orthorhombic IrSi [Pnma, #62], Be diffusing by the vacancy mechanism, on Si's site, paired with a vacancy of Si, axes b < a < c
functional: DFT-r2SCAN
net atomic charge of Be from Bader analysis, lowest-energy state: 1.60 e
Be magnetic moment in the lowest-energy configuration: 0 μ_B
relaxation volume Ω_rel of the lowest-energy state: -8.5 Å3
minimum Be-Ir distance in the ground state: 2.38 Å
minimum Be-Si distance in the ground state: 2.63 Å

subsurface interstitial N under the Si-terminated MnP-type RhSi(011) surface, axes b < a < c, the most weakly bound atom of an adsorbed layer of 10.1 N atoms/nm² (8 per cell), with the others left on the surface, most stable site up to 2.15 Å deep
functional: BEEF-vdW on rescaled rev-vdW-DF2 geometries
remark: the same calculation in rev-vdW-DF2 missed its lab check on pure metals; a whole plane shifted sideways, so it may depend on the slab's size; in this small cell a structure with slid planes lies lower; reference state: metastable, as a structure with a displaced host atom lies over 1 eV lower
energy with respect to surface-adsorbed N: 0.15 eV

TiAl3 [I4/mmm], interstitial Ar, most stable site, Ar takes a site of Al and pushes that atom out, Ar next to 4 Ti and 8 Al, host Al displaced off the lattice sites
functional: DFT-r2SCAN
lowest of the three local vibrational mode energies of Ar (host atoms fixed): 16 meV
intermediate ħω of the three localized Ar modes in a rigid host lattice: 17 meV
highest of the three localised-mode energies of argon (frozen host): 26 meV

thermal ALD, film: CoSi2, starting surface: CoSi2(111), Si-terminated, pulse sequence: Co(CO)3(NO), SiH3CH3, doses: 10 Pa for 2 s then 100 Pa for 10 s, with 5 s purges
functional: a mean-field microkinetic model on r²SCAN+rVV10//rev-vdW-DF2 (worse than guessing on published processes)
remark: this model missed its lab check; the model has no sink for the precursor's carbon, so any that stays limits growth; saturation is unsure, as dense layers rebuild the surface; self-limited growth, with solid C favoured; not yet steady
net growth per cycle (GPC) of Co at 400 °C: 0.26 atoms/nm²
net growth per cycle (GPC) of Si at 400 °C: 0.51 atoms/nm²

Al(CH3)3* dissociation to Al(CH3)2* + CH3* on CH3-precovered Rh(211) (7.5 CH3 nm⁻²), 1.07 nm² cell
functional: r²SCAN+rVV10//rev-vdW-DF2
remark: the same calculation in rev-vdW-DF2 missed its lab check on clean surfaces' barriers; the layer rearranges into a higher form than its reference, and a lower one may exist; the slab's lower magnetic state isn't used
transition-state energy relative to the gas-phase reactant: 0.13 eV

aqueous reaction HfF3-OSi(OH)3 + H3PO4 (Hf–O cleavage, Hf silicate cluster model), 3 further explicit waters, etchant at 1 mol/L, an alternative to the lowest path found, a path on which the metal first binds the new group
functional: ωB97M-V/C-PCM//B3LYP-D4
remark: this method missed its lab check; the metal has fewer neighbors than in many solids, so may react far more easily than its film; the metal may hold too few waters; ωB97M-V's barriers on metals are below measured ones; forms with a further bridge, which can be much lower, were left out
free energy of activation ΔG_act (25 °C, max. rise from reactants or any prior minimum): 48.1 kJ mol⁻¹

α-cristobalite SiO2(101) surface with 4.9 single silanol groups per nm², band of the symmetric C-H stretch of CH3 bonded to C (one mode per cell) at the reacting site after the step O-H* + SiMe3(OEt) → O-SiMe2(OEt)* + CH4, 1.6 nm² cell
functional: rev-vdW-DF2
remark: such values missed their lab check in r2SCAN+rVV10; the product may have lower forms
harmonic frequency: 2950 1/cm

H-terminated Ge(111) (one H per surface Ge atom), etch step (*Ge)GeH3 + H2O(g) → *GeH + GeH3(OH)(g) (H2O breaking the last Ge-Ge back bond), 1.25 nm² cell
functional: HSE06-D3(BJ)//r²SCAN+rVV10 with a CCSD(T) cluster correction
remark: not checked against measurements
energy of adsorption before reaction (negative = favourable): -0.11 eV
reaction energy from separated reactants to separated products: 0.59 eV
E(adsorbed products) − E(separated reactants): 0.31 eV
desorption energy E_des of the volatile product: 0.27 eV

borosilicate glass B-O scission by HF2⁻ (aqueous, cluster model B(OH)2-OSi(OH)3), no further explicit waters, etchant at 1 mol/L, associative path
functional: LC-ωPBE-D3(BJ)/SMD//B3LYP-D4
remark: this method missed its lab check; the change with temperature is unreliable; with so few waters the barrier may be far off
log10 of the pseudo-first-order Eyring rate constant per bond in s⁻¹ at 80 °C and 1 mol/L etchant: 4.0

amorphous HfO2 with 6.7 OH per nm², band of the Hf-Cl stretch of Cl bonded to Hf (mixed with the antisymmetric Hf-O stretch of OH bonded to two Hf; the higher in wavenumber of 2 such; one mode per cell) at the reacting site after the step O-HfCl3* + H2O → O-HfCl2(OH)* + HCl (earlier: HfCl4 binds at O-H and loses Cl as HCl), 1.2 nm² cell
functional: r²SCAN+rVV10
remark: such values missed their lab check in r2SCAN+rVV10; one small patch, and a learned potential made the glass; the product may have lower forms; less sure, as it couples to atoms that were held
harmonic frequency: 355 1/cm

GaN, Hf-on-Ga substitution (HfGa), charge +1
functional: HSE06 (partly with r²SCAN force constants) + T-matrix
remark: not checked against measurements; the defect's scattering is probably a little low; a charged defect's resonance can depend on the cell's size; from a small supercell, whose images affect the defect strongly
frequency of the lowest phonon-scattering resonance, sharp or broad, determined from scattering phase shifts: 3.1 THz

near-interfacial V_O in a stack of nitrided SiO2 on the polar basal planes of 4H-SiC, 0.4 Å into the amorphous SiO2 from interface 1, the Si face, (0001), of 4H-SiC against nitrided SiO2, total charge 0, reaction: Si-Si + NH3 → Si-NH2 + H-Si
functional: DFT-HSE06
remark: one path at one site in one model; an end point may not be fully relaxed; may include a change elsewhere in the stack; more than one step, with one saddle converged; not checked against measurements
back-reaction barrier, Eb,rev: 1.26 eV

h-BN [P63/mmc], C on B's site next to a vacancy of N, at the measured lattice, charge -1, spin 1/2, about C1 symmetry, nucleus: B with 2 N at 1.44 to 1.54 Å and 1 C at 1.71 Å, 1.71 Å from the atom with the most spin
functional: r²SCAN on HSE06 geometries
remark: this charge is never the stable one; in a test radical the isotropic part was over 25% off the all-electron value
isotropic hyperfine parameter a for ¹¹B: -27.9 MHz
b(¹¹B) (A∥ = a + 2b): 2.05 MHz

amorphous In-Ga-Zn oxide (In:Ga:Zn = 1:4:1), Zn atom (bonded to 4 O; 2.70 Å from the defect) at interstitial H (charge -1; as a hydroxyl; nearest metals Ga at 2.5 Å, Zn at 2.7 Å, In at 2.7 Å, Ga at 3.0 Å and In at 3.0 Å)
functional: DFT-r2SCAN
remark: such values missed their lab check; a learned potential made the glass; it may ionize in a larger cell; metals trap two of the electrons, and in HSE06 such forms are almost never as stable as charge +1; includes a lasting rearrangement of the glass
⁶⁷Zn NMR quadrupolar coupling parameter C_Q: 34.4 MHz
asymmetry parameter η of the electric field gradient tensor: 0.29

HfF4(100), ligand transfer F* + SiCl4 → Cl* + SiFCl3, which hands Cl to a top Hf atom (originally bonded to 6 F; already with 1 Cl in place of as many F), 1.52 nm² cell
functional: r²SCAN+rVV10
length of the newly formed Cl-Hf bond in the product: 2.62 Å

Nb [Im-3m], S on Nb's site at the 1/2⟨111⟩ edge dislocation, Burgers vector 1/2⟨111⟩, line along ⟨112⟩, glide plane (110), one defect per 8.0 Å of line
functional: DFT-PBEsol
S nearest-neighbour distance in bulk: 2.55 Å
Löwdin charge of S in the bulk: -0.10 e

bare WC(0001), ending in W, ordered monolayer of the carboxylic acid C9H18O2 (R-COOH → RCOO* + ½ H2, R = octyl)
functional: optB88-vdW on rev-vdW-DF2 geometries
remark: this kind of calculation missed its lab check; at one density or more, a carboxylate has bent over, and binds through its carbon too
packing density with the lowest energy per molecule among 3.9, 4.55 and 5.47: 5.47 molecules/nm²

Si vacancy holding 3 added H near the interface of SiO2 on Si0.75Ge0.25(001) with the in-plane lattice of Si, 3.5 Å into the Si0.75Ge0.25 from interface 1
functional: HISS
remark: one site in one model; a nearby site is lower; a lower state of another sort isn't counted; includes a wider rearrangement of the stack; not checked against measurements
ΔE_rxn for passivation at EF = (EC + EV)/2 of Si0.75Ge0.25 (molecular H2 reservoir, negative = exothermic): -2.74 eV

Si, complex formed by substitutional Ge and substitutional Pt (GeSi–PtSi), net spin 1 μB at charge +1 and 0 μB at charge 0
functional: HISS + one-dimensional multiphonon theory with HSE06 coupling
remark: the spin is unsure; the pair isn't bound at some charges; the carrier changes its orbital on the way; from an extrapolated curve; such values missed their lab check badly, and real capture can be far faster
direct multiphonon hole capture cross-section at 300 K, charge state 0: 7.4e-17 cm²

oxidation of Si(OSiH3)3-H at its Si-H bond by Br2 in aqueous solution (Si native oxide cluster model), 3 further explicit waters, etchant at 1 mol/L, one-step oxidation
functional: ωB97M-V/C-PCM//B3LYP-D4
remark: this method missed its lab check; the change with temperature is unreliable
log10 of the pseudo-first-order Eyring rate constant per bond in s⁻¹ at 80 °C and 1 mol/L etchant: 1.3

aqueous hydrolysis step [Ni(C10H13N2O8)]⁻ + H2O → [Ni(C10H12N2O8)(H2O)]²⁻ + H⁺, ligand, in any protonation state: ethylenediaminetetraacetate
functional: LC-ωPBE-D3(BJ)/SMD//B3LYP-D4 with no outer waters and a literature proton hydration energy
remark: the same calculation in ωB97M-V/SMD missed its lab check; the method's mean absolute error on like measurements is 4.1 log units; a species may have a lower form
pKa value at 25 °C: 6.9

thermal ALD of RuAl on Al-terminated RuAl(100) from RuCp2, then AlH3(N(CH3)3), doses: 10 Pa for 2 s then 100 Pa for 10 s, with 5 s purges
functional: a mean-field microkinetic model on r²SCAN+rVV10//rev-vdW-DF2 (worse than guessing on published processes)
remark: this model missed its lab check; the model has no sink for the precursor's carbon, so any that stays limits growth; the cycles deposit an excess of the co-reactant's metal; the co-reactant alone keeps depositing its own metal
net growth per cycle (GPC) of Ru at 400 °C: 0.086 atoms/nm²

hydrolysis of the Zn–Se bond in the ZnSe cluster model Zn(OH)(H2O)2-SeH by H2O in aqueous solution, 3 further explicit waters, in pure water, hydrolysis
functional: ωB97M-V/SMD//B3LYP-D4
remark: this method missed its lab check; the metal has fewer neighbors than in many solids, so may react far more easily than its film; the metal may hold too few waters; ωB97M-V's barriers on metals are below measured ones
free energy of activation ΔG_act (25 °C, max. rise from reactants or any prior minimum): 50.5 kJ mol⁻¹
per-bond log10 TST rate (rate in s⁻¹) in water alone at T = 25 °C: 4.0

hydroxylated alpha-phase Al2O3 (0001) with 15.3 × 10¹⁴ bridging OH groups per cm², C atom (bonded to 2 H, O and C; C-O 1.40 Å, C-C 1.52 Å) of intact adsorbed Ti(OEt)4, coverage 0.73 per nm²
functional: r²SCAN+rVV10
d(C–H): 1.10 Å
height z (z = 0 at the top heavy atom of the adsorbate-free surface): 5.5 Å

SiO2 on Si(111), O atom (bonded to 2 Si at 1.62 to 1.67 Å with an angle of 137°; 3.2 Å from the defect's centre; 0.8 Å into the amorphous SiO2 from the interface) at interstitial H (charge -1; 2.4 Å into the amorphous SiO2 from the interface) in a stack
functional: PBEsol ΔSCF on HSE06 geometries
remark: atoms' shifts narrowly missed their lab check; one small model of the interface; a bond of the stack has broken
ΔEB(O 1s) referenced to the average line position inside the a-SiO2 layer without the defect: -1.42 eV
initial-state O 1s CLS vs. the mean line of the defect-free a-SiO2 interior: -0.26 eV
core-hole relaxation contribution to the O 1s chemical shift vs. the defect-free a-SiO2 interior average: -1.16 eV

HfS2, P-3m1 phase, with 11.1% of Hf replaced by Nb (1.7 × 10^21 cm^-3), bulk layered crystal, periodic array of neutral dopants, at the undoped r2SCAN+rVV10 lattice, no spin-orbit coupling
functional: HSE06 on r²SCAN+rVV10 geometries
remark: not checked against measurements; unreliable, as the coarse k-mesh may polarize the carriers falsely; its carriers are neither clearly free nor bound
M_tot per dopant: 1 μ_B
μ(Nb): 0.62 μ_B
magnetic moment on the neighbours of Nb: -0.02 μ_B

3C-SiC, complex formed by a P-on-Si substitution and a missing Si atom (PSi–VSi), 3C polytype, charge -1, spin 1, about Cs symmetry, nucleus: Si with 4 C at 1.83 to 1.91 Å, 1.83 Å from the atom with the most spin, mean of 2 alike
functional: r²SCAN on HSE06 geometries
remark: the isotropic part lacks core polarization
Si-29 contact hyperfine constant: 11.3 MHz
axial component b of the ²⁹Si hyperfine tensor (A∥ = a + 2b): -0.38 MHz

amorphous 2:3:1 indium-gallium-zinc oxide, O atom (bonded to 1 In, 1 Ga and 2 Zn; 2.90 Å from the defect) at an O vacancy (charge +2; the missing O was bonded to 2 Ga and 1 Zn; nearest metals Ga at 2.0 Å, Zn at 2.1 Å, Zn at 2.7 Å, Ga at 3.2 Å and Ga at 3.2 Å)
functional: LAK on r²SCAN geometries
remark: such values missed their lab check; a learned potential made the glass; includes a lasting rearrangement of the glass
¹⁷O quadrupolar coupling constant C_Q: 3.27 MHz

gas-phase protonolysis SiI(CH3)2(N(CH3)2) + HI → SiI2(CH3)(N(CH3)2) + CH4
functional: transition-state theory with Eckart tunneling on PW6B95-D3(BJ)//ωB97X-D3(BJ)
remark: the same calculation in ωB97M-V missed its lab check on rates
log₁₀ of the second-order rate constant (cm³ molecule⁻¹ s⁻¹) in the infinite-pressure limit at 100 °C: -36.2
log₁₀ of the second-order rate constant (cm³ molecule⁻¹ s⁻¹) in the infinite-pressure limit at 200 °C: -31.4
log₁₀ of the second-order rate constant (cm³ molecule⁻¹ s⁻¹) in the infinite-pressure limit at 300 °C: -28.4
log₁₀ of the second-order rate constant (cm³ molecule⁻¹ s⁻¹) in the infinite-pressure limit at 400 °C: -26.2

bare (100)-oriented MgO surface, ordered monolayer of the thiol C8H18S (R-SH → RS* + H*, R = octyl, H* on a surface anion)
functional: r²SCAN+rVV10 on rev-vdW-DF2 geometries
remark: not checked against measurements; a small difference, which magnifies errors; at one density or more, protons moved, so the layer isn't quite the equation's product
ΔE_rxn per additional molecule for a coverage change from 3.25 to 3.79 nm⁻² (exothermic if negative): -0.4 eV
ΔE_rxn per additional molecule for a coverage change from 3.79 to 4.55 nm⁻² (exothermic if negative): -2.0 eV

Si on the Mo site at the (112)[1-10] symmetric tilt grain boundary in C11b MoSi2, one antisite atom per 0.82 nm²
functional: DFT-PBEsol
remark: not checked against measurements; the antisite atom relaxes over 1 Å off that site
minimum segregation energy over all sites, relative to a substitutional site in bulk MoSi2 (negative if bound): -2.18 eV

cleavage of the Al–N bond by HF in water for the Al(OH)2(H2O)-NH2 cluster model of AlN, 3 further explicit waters, etchant at 1 mol/L, a path on which the metal first binds the new group
functional: DLPNO-CCSD(T)/CBS//B3LYP-D4 plus ωB97M-V/SMD solvation
remark: this method missed its lab check; the change with temperature is unreliable; the metal has fewer neighbors than in many solids, so may react far more easily than its film; the metal may hold too few waters; ωB97M-V's barriers on metals are below measured ones
log10 of the pseudo-first-order Eyring rate constant per bond in s⁻¹ at 80 °C and 1 mol/L etchant: 7.0